Simulation summary

## an O vacancy near the interface of SiO2 on GaN(1-100), 4.3 Å into the amorphous SiO2 from interface 2, at a site bonded to 2 Si
r²SCAN results
remark: one site in one model; not converged with the cell's size; the same calculation in HSE06 missed its lab check
defect effective U parameter centered on charge state +1: -0.72 eV

## substitutional N at the O site in amorphous InGaZnO4, original O-site coordination: Ga, Zn and In at 1.89, 1.95 and 2.12 Å, respectively
r²SCAN results
remark: a learned potential made the glass; not checked against measurements, and a related check on crystals missed; a single hole may be bound too weakly; one site in one model; includes a lasting rearrangement of the glass
effective correlation energy U: 0.27 eV